Simulation summary

3C-SiC (space group F-43m), Sb on Si's site, charge +1, no free-carrier scattering by HSE06 (partly with r²SCAN force constants) + T-matrix and Boltzmann transport (remark: the same calculation in r2SCAN missed its lab check on dopants that give free carriers; the defect's scattering is probably a little low; may not be converged in the phonon mesh; from a small supercell, whose images affect the defect strongly) -> lattice thermal conductivity (LTC) with 1 × 10^17 defects/cm^3 at T = 300 K 536 W/(m·K), phonon heat conductivity for 1 × 10¹⁸ defects per cubic centimetre at 300 K 504 W/(m·K), 300 K lattice thermal conductivity at a defect density of 1E19 cm-3 396 W/(m·K), kph (300 K, defect conc. 1e20 cm⁻³) 212 W/(m·K)
GaInZnO4 (space group R3m), As_Zn center, ordered structure, charge state +1, phonon-carrier scattering neglected, defect concentration 1×10²⁰ cm⁻³, directionally averaged by HSE06 (partly with r²SCAN force constants) + T-matrix and Boltzmann transport (remark: the same calculation in r2SCAN missed its lab check on dopants that give free carriers; the defect's scattering is probably a little low; the real, disordered material conducts heat much less well) -> lattice thermal conductivity at 300 K with a boundary scattering length of 20 nm 4.68 W/(m·K), lattice thermal conductivity at 300 K with a boundary scattering length of 100 nm 7.18 W/(m·K), lattice thermal conductivity at 300 K with a boundary scattering length of 1000 nm 11.1 W/(m·K)
α-Al2O3 (space group R-3c), K_Al center, q = -2, K relaxed off-site, no electron–phonon scattering, defect density 1e20 cm⁻³ by PBEsol (partly with r²SCAN force constants) + T-matrix and Boltzmann transport (remark: the same calculation in r2SCAN missed its lab check on dopants that give free carriers; the defect's scattering is probably a little low) -> κ_lat perpendicular to c at 300 K 27.5 W/(m·K), lattice contribution to the thermal conductivity in the c direction at 300 K 27.5 W/(m·K)
rutile SnO2, Mo_Sn center, charge state +2, free-carrier scattering neglected, defect concentration 1 × 10²⁰ cm⁻³, directionally averaged by r²SCAN + T-matrix and Boltzmann transport (remark: this method missed its lab check on dopants that give free carriers; the defect's scattering is probably a little low; the change in the bonds probably reaches beyond the atoms calculated) -> κL (300 K, defect IFC perturbation only) 33.7 W/(m·K)
α-Ga2O3 (space group R-3c), vacancy on O's site, neutral, averaged over directions by r²SCAN + T-matrix and Boltzmann transport (remark: this method missed its lab check; may not be converged in the phonon mesh; the change in the bonds probably reaches beyond the atoms calculated; a lower structure may have been missed; this charge state may not be the stable one) -> lattice thermal conductivity (LTC) with 1 × 10^17 defects/cm^3 at T = 300 K 16.3 W/(m·K), phonon heat conductivity for 1 × 10¹⁸ defects per cubic centimetre at 300 K 16.3 W/(m·K), 300 K lattice thermal conductivity at a defect density of 1E19 cm-3 15.9 W/(m·K), kph (300 K, defect conc. 1e20 cm⁻³) 13.9 W/(m·K), 300 K lattice thermal conductivity at a defect density of 1E21 cm-3 8.34 W/(m·K)